diamond-cubic Ge (#227), interstitial O (O_{i}), at the experimental lattice parameters, charge state 0 by r²SCAN -> Bader charge of Ge (mean over 2 atoms 1.8 Å from the defect's centre) 0.57 e, Bader charge of Ge (mean over 2 atoms 2.9 Å from the defect's centre) 0.02 e, Bader charge of Ge (mean over 2 atoms 3.3 Å from the defect's centre) -0.02 e, Bader charge of Ge (mean over 2 atoms 3.5 Å from the defect's centre) 0.03 e, Bader charge of Ge (mean over 2 atoms 3.6 Å from the defect's centre) -0.03 e, Bader charge of Ge (mean over 4 atoms 3.9 Å from the defect's centre) 0.01 e